Calculated properties

| compound | symmetry | theory | theoretical E_g [eV] |
|---|---|---|---|
| monoclinic Cr5NaS8 | Cm | r2SCAN | 1.24 |